Simulation summary

* Si<sub>4</sub>O<sub>5</sub>N<sub>2</sub> on (001)-oriented Si, Si atom (bonded to 1 H at 1.53 Å, 1 O at 1.64 Å and 2 Si at 2.35 to 2.38 Å; 2.2 Å from the defect's centre; 1.0 Å into the Si from the interface) at a regular Si-Si bond with added F (charge 0; spin moment 1 μB; 0.9 Å into the Si from the interface) in a stack: PBEsol ΔSCF on HSE06 geometries (remark: atoms' shifts narrowly missed their lab check; one small model of the interface; a bond of the stack has broken; the frozen core made Si's shifts 12% too large in test molecules) initial-state part of the Si 2p shift (relative to the mean line inside the Si without the defect) 0.60 eV, final-state (screening) part of the Si 2p shift (relative to the mean line inside the Si without the defect) 0.32 eV
* nitrided SiO2 on the polar faces of 4H-SiC, Si atom (bonded to 4 C at 1.86 to 1.95 Å; 2.5 Å from the defect's centre; 0.7 Å into the 4H-SiC from the interface at the Si face (0001) of 4H-SiC) at interstitial H (charge 0; spin moment 1 μB; 1.1 Å into the amorphous SiO2 from the interface at the Si face (0001) of 4H-SiC) in a stack: PBEsol ΔSCF on HSE06 geometries (remark: atoms' shifts narrowly missed their lab check; one small model of the interface; the frozen core made Si's shifts 12% too large in test molecules) initial-state part of the Si 2p shift (relative to the mean line inside the 4H-SiC without the defect) -0.12 eV, final-state (screening) part of the Si 2p shift (relative to the mean line inside the 4H-SiC without the defect) 0.08 eV
* Si<sub>3</sub>N<sub>4</sub> on (001)-oriented Si, Si atom (bonded to 1 N at 1.78 Å and 3 Si at 2.36 to 2.55 Å; 2.5 Å from the defect's centre; 1.5 Å into the Si from the interface) at a Si vacancy (charge -1; spin moment 1 μB; 3.8 Å into the Si from the interface) in a stack: PBEsol ΔSCF on HSE06 geometries (remark: atoms' shifts narrowly missed their lab check; one small model of the interface; atoms move off their sites; the frozen core made Si's shifts 12% too large in test molecules) initial-state part of the Si 2p shift (relative to the mean line inside the Si without the defect) 0.06 eV, final-state (screening) part of the Si 2p shift (relative to the mean line inside the Si without the defect) 0.09 eV